DFT results

According to GAM, antiperovskite Ca₃SnO (-4.5% uniaxial deformation along [111], cell otherwise fixed) has an energy relative to the unstrained cell of 19.16 meV/atom and a uniaxial stress, positive in tension of -5.759 GPa.

At the PET-OMat-S (machine-learned potential) level, Nb4Rh4Sn3Sb in P-43m (+0.5% biaxial strain in the (111) plane) shows an energy relative to the unstrained cell of 0.861 meV/atom and a mean in-plane stress, positive in tension of 1.315 GPa.

According to r²SCAN, tetragonal barium tungstate (-3% (001) biaxial strain, out-of-plane dimension fixed) has an energy relative to the unstrained cell of 16.48 meV/atom and a mean in-plane stress, positive in tension of -5.669 GPa.

According to MACE-MPA-0 (machine-learned potential), Ca2LaNbO6 in R3 (+2% biaxial strain in the (0001) plane, other dimensions held) has an energy relative to the unstrained cell of 10.11 meV/atom and a mean in-plane stress, positive in tension of 5.204 GPa.

According to N12, InAlSb₂ in P3m1 (-2.25% (0001) biaxial strain, out-of-plane dimension fixed) has an energy relative to the unstrained cell of 12.37 meV/atom and a mean in-plane stress, positive in tension of -2.900 GPa.

According to PBEsol, mercuric selenide (HgSe) in P3₂21 (-0.75% strain applied along the [11̄00] axis) has an energy relative to the unstrained cell of 0.136 meV/atom and a uniaxial stress, positive in tension of -0.244 GPa.

According to PET-MAD-S 1.6 (machine-learned potential), LuCu₄In in F4̄3m (biaxially strained by +3.6% in the (001) plane) has an energy relative to the unstrained cell of 19.06 meV/atom and a mean in-plane stress, positive in tension of 5.475 GPa.

At the SCAN+rVV10 level, barium monoaluminate (BaAl₂O₄) in C2 (-2.4% strain applied along the [001] axis) (remark: doubtful) shows an energy relative to the unstrained cell of 5.542 meV/atom and a uniaxial stress, positive in tension of -4.631 GPa.

At the PBEsol level, zinc(II) oxide (ZnO) in R3m (+4.5% strain applied along the [0001] axis) shows an energy relative to the unstrained cell of 11.09 meV/atom and a uniaxial stress, positive in tension of 7.527 GPa.

At the PBEsol level, wolframite-type indium tantalate (-1% strain applied along the [010] axis) shows an energy relative to the unstrained cell of 0.599 meV/atom and a uniaxial stress, positive in tension of -1.588 GPa.

At the r²SCAN level, PbSnSSe in P2/m (-1.5% uniaxial deformation along [100], cell otherwise fixed) shows an energy relative to the unstrained cell of 1.719 meV/atom and a uniaxial stress, positive in tension of -1.393 GPa.

According to MACE-MPA-0 (machine-learned potential), MgZn₂In₂Se₆ in P1 (biaxially strained by +2% in the (100) plane) has an energy relative to the unstrained cell of 4.046 meV/atom and a mean in-plane stress, positive in tension of 1.147 GPa.

According to rev-vdW-DF2, TeSe₂ in C2/m (biaxially strained by -4.5% in the (100) plane) has an energy relative to the unstrained cell of 29.75 meV/atom and a mean in-plane stress, positive in tension of -3.598 GPa.

According to PBEsol, CaMgS2 in P4/mmm (+1.2% biaxial strain in the (001) plane) has an energy relative to the unstrained cell of 2.765 meV/atom and a mean in-plane stress, positive in tension of 1.793 GPa.

According to rVV10, InGaSeTe in P3m1 (biaxially strained by -0.5% in the (0001) plane) has an energy relative to the unstrained cell of 0.354 meV/atom and a mean in-plane stress, positive in tension of -0.367 GPa.

According to r²SCAN, 10H-zinc(II) sulfide in P6₃mc (biaxially strained by -0.8% in the (0001) plane) has an energy relative to the unstrained cell of 1.278 meV/atom and a mean in-plane stress, positive in tension of -1.324 GPa.

According to r²SCAN, Si in Ia-3 (+1% biaxial strain in the (110) plane) has an energy relative to the unstrained cell of 2.386 meV/atom and a mean in-plane stress, positive in tension of 2.098 GPa.

At the r²SCAN level, Be5Pt in F-43m (-3.6% biaxial strain in the (001) plane) shows an energy relative to the unstrained cell of 35.83 meV/atom and a mean in-plane stress, positive in tension of -19.27 GPa.

At the rVV10 level, Mg₂BrI₃ in Pm (+3% strain applied along the [010] axis) shows an energy relative to the unstrained cell of 3.486 meV/atom and a uniaxial stress, positive in tension of 1.112 GPa.

At the MACE-MPA-0 (machine-learned potential) level, Ag₂CdGeS₄ in I4̄ (biaxially strained by +2.25% in the (001) plane) shows an energy relative to the unstrained cell of 2.902 meV/atom and a mean in-plane stress, positive in tension of 0.877 GPa.

At the PBEsol level, GeSi₃ in P4̄m2 (strained +3% in shear between [100] and [001]) shows an energy relative to the unstrained cell of 4.151 meV/atom and a shear stress of 2.152 GPa.

At the optB88-vdW level, CsLiGeF6 in P312 (-3% biaxial strain in the (0001) plane) shows an energy relative to the unstrained cell of 5.498 meV/atom and a mean in-plane stress, positive in tension of -1.787 GPa.

According to r²SCAN, Ga₂S₂Te in I4₁md (-1.5% strain applied along the [100] axis) has an energy relative to the unstrained cell of 1.148 meV/atom and a uniaxial stress, positive in tension of -0.941 GPa.

According to r²SCAN, scheelite-type hafnium germanate (+2.4% strain applied along the [100] axis) has an energy relative to the unstrained cell of 6.114 meV/atom and a uniaxial stress, positive in tension of 7.963 GPa.

According to LDA, BaMg₂SeS₂ in Immm (-1.5% strain applied along the [001] axis) has an energy relative to the unstrained cell of 1.629 meV/atom and a uniaxial stress, positive in tension of -1.437 GPa.

At the PBEsol level, CdSnSiO₅ in C2/c (-2.4% strain applied along the [001] axis) shows an energy relative to the unstrained cell of 3.786 meV/atom and a uniaxial stress, positive in tension of -4.187 GPa.

At the r²SCAN level, AgInGeSe₄ in I4̄ (+1.5% uniaxial deformation along [001], cell otherwise fixed) shows an energy relative to the unstrained cell of 0.864 meV/atom and a uniaxial stress, positive in tension of 0.681 GPa.

According to HSE06, Ti₃InN in Pm3̄m (+2% (001) biaxial strain, out-of-plane dimension fixed) has an energy relative to the unstrained cell of 6.398 meV/atom and a mean in-plane stress, positive in tension of 5.096 GPa.

According to PBEsol, bismuth indate (BiInO₃) in Pna2₁ (+1.5% (010) biaxial strain, out-of-plane dimension fixed) has an energy relative to the unstrained cell of 4.429 meV/atom and a mean in-plane stress, positive in tension of 3.291 GPa.

At the spline MEAM (force field) level, Ti in P6/mmm (+2.4% uniaxial strain along [1-100], other dimensions held) shows an energy relative to the unstrained cell of 5.040 meV/atom and a uniaxial stress, positive in tension of 3.745 GPa.

At the PET-OMat-S (machine-learned potential) level, HfCu2 in P6/mmm (+0.75% biaxial strain in the (0001) plane) shows an energy relative to the unstrained cell of 0.735 meV/atom and a mean in-plane stress, positive in tension of 1.020 GPa.

According to PET-OMAD-S (machine-learned potential), silicon carbide (SiC) in P3m1 (-1.5% strain applied along the [112̄0] axis) has an energy relative to the unstrained cell of 3.278 meV/atom and a uniaxial stress, positive in tension of -6.785 GPa.